Formula, System, Method, Remark, log10[uptake rate on Cu(111) / uptake rate on SiOCH] at 150 °C, log10[uptake rate on Cu(111) / uptake rate on SiOCH] at 250 °C, log10[uptake rate on Cu(111) / uptake rate on SiOCH] at 350 °C
"bare Cu(111) versus methylated amorphous SiO2 (a model of SiOCH), with 2.8 Si-CH3 and 1.4 OH per nm²", "initial uptake of bis(cyclopentadienyl)cobalt after the inhibitor (dimethylamino)trimethylsilane (100 Pa; a full layer wherever it stays), precursor at 10 Pa", transition-state theory on optB88-vdW//r²SCAN+rVV10 (no better than guessing on published processes), "r2SCAN+rVV10 missed its lab check on sticking probabilities; first steps on ideal surfaces, not a film's selectivity; one patch of a glass that a learned potential made; the slab may have a lower form; this approach missed its lab check on selectivity; uptake on Cu(111) may be too high", 9.6, 7.4, 6.0